{"compound": "CrRh3", "space_group": "Pm-3m", "system": "molybdenum-on-chromium substitution (Mo_Cr), 1/8 substitution", "method": "r²SCAN+rVV10", "substitution energy [eV]": -0.44}
{"compound": "CaCu2La2O6", "space_group": "I4/mmm", "system": "(1 0 1) face, film 7.4 angstroms in thickness", "method": "HSEsol", "WF [eV]": 4.64}